Calculations on Y₃Sc₃InN₇ (yttrium scandium indium nitride) (#160) with PET-OMat-S (machine-learned potential) yield a B0 of 167 GPa.
With DFT (PBE), we obtain for Sr₂PdO₃ (strontium palladium oxide) (#71) (biaxial ε∥ = +2.4%, (001) plane) a distance from strontium to the furthest atom in its first coordination sphere of 2.769 angstrom and an out-of-plane strain normal to (001) of -1.056 %.
Calculations on ordered In₀.₅Ga₀.₅As₀.₅Sb₀.₅ (#6) with r2SCAN meta-GGA yield a ΔE relative to the Pmm2 configuration of 4.322 meV atom⁻¹.
With DFT (PBEsol), we obtain for CsYSn₂O₆ (cesium yttrium tin oxide) (#121) a lattice parameter a of 5.683 angstrom, a lattice parameter c of 8.354 angstrom, a mass density of 6.833 g cm⁻³ and an average nearest-neighbour interatomic distance of 2.191 angstrom.
With SCAN, we obtain for Hf₄Ni₇Ge₆ (hafnium nickel germanide) (#229) (biaxial ε∥ = +4.5%, (001) plane) an electronic density of states near the Fermi level (within about 0.4 eV) of 0.670 states/eV per atom.
With DFT (PBEsol), we obtain for palladium monosulfide (PdS) (#194) an electronic density of states near the Fermi level (within about 0.2 eV) of 0.508 states/eV per atom and an avg. Fermi velocity vF of 3.693 10⁵ m/s.
With MS2, we obtain for Hf₂P (hafnium phosphide) (#189) (biaxially strained by +3% in the (0001) plane, cell otherwise fixed) a calculated energy band gap of 0.0 eV.
Calculations on Ta₅VN₆ (tantalum vanadium nitride) (#174) (uniaxial strain ε = -0.5% along [11̄00]) with r2SCAN meta-GGA yield a mean strain normal to the load axis of 0.127 %.
Calculations on ordered In₀.₅Al₁.₅O₃ (#8) (biaxial ε∥ = -0.8%, (001) plane) with DFT (PBEsol) yield a CBM effective mass of 0.32 m_e.
With SevenNet-0 (machine-learned potential), we obtain for Zr₄Cu₄HgGe (zirconium copper mercury germanide) (#65) (biaxial ε∥ = +1%, (010) plane) a cell volume per atom of 17 A^3/atom.
With SCAN, we obtain for HfPt6Si6 (P6/mmm) (at 10 GPa) (remark: doubtful) an electronic density of states near the Fermi level (within about 0.4 eV) of 0.399 states/eV per atom.
With PBE+D3, we obtain for As1 Ca2 Cl1 (#156) (remark: doubtful) a hole effective mass (harmonic mean over directions) of 0.992 m_e.
Calculations on LaZn2 (P6/mmm) (+2.25% shear strain between [1-100] and [0001]) with PBE+D3 yield a calculated energy band gap of 0.0 eV.
Calculations on GaAl₅N₆ (gallium aluminum nitride) (#156) with PET-OMat-S+D3(BJ) (machine-learned potential) yield a cell volume per atom of 11 A^3/atom.
With DFT (PBE), we obtain for copper (Cu) a B0 of 147 GPa. Experimentally, it has a bulk modulus of 137 GPa (fcc).
With HSE06@PBE, we obtain for zinc-blende ZnS a calculated Eg (direct) of 3.182 eV. In the lab, it shows a band gap of 3.6 eV (β, 0 K).
Calculations on Sn₄ZnTe₅ (tin zinc telluride) (#139) with DFT (PBEsol) yield a ΔHf of -0.2 eV atom⁻¹.
Calculations on Mn2SeTe (R3m) (no spin) with DFT (PBEsol) (remark: doubtful) yield an electronic density of states near the Fermi level (within about 0.4 eV) of 1.599 states/eV per atom.
Calculations on C1 Mo1 N2 Zr2 (#156) with DFT (PBEsol) yield an electronic density of states near the Fermi level (within about 0.2 eV) of 0.401 states/eV per atom.
Calculations on titanium aluminium carbide 312 MAX phase (biaxial ε∥ = -1.5%, (0001) plane) with DFT (PBEsol) yield an out-of-plane strain normal to (0001) of 0.723 %.
Calculations on Ba₂TiNbO₆ (barium titanium niobium oxide) (#123) (uniaxial strain ε = +2% along [100]) with SevenNet-0 (machine-learned potential) yield a cell volume per atom of 14 A^3/atom.
Calculations on ordered GeS₀.₂₅Se₀.₇₅ (#6) (biaxial ε∥ = -1.6%, (001) plane) with rev-vdW-DF2 yield a hole effective mass (harmonic mean over directions) of 0.331 m_e, a strain energy per atom of 4.002 meV atom⁻¹ and a mean in-plane stress σ∥ (positive = tensile) of -1.719 GPa.
With DFT (PBE), we obtain for In5GaP6 (P31m) (remark: without LO-TO splitting) an ω_max(Γ) of 332 1/cm.
Calculations on AuCuCl2 (P4/mmm) (on the lattice of AgCuCl2) with DFT (PBEsol) (remark: doubtful) yield an electronic density of states near the Fermi level (within about 0.2 eV) of 0.228 states/eV per atom.